Computed values

[r2SCAN+D3(BJ)] Sr3Bi2O4Te2 [R-3m]: compression modulus = 50 GPa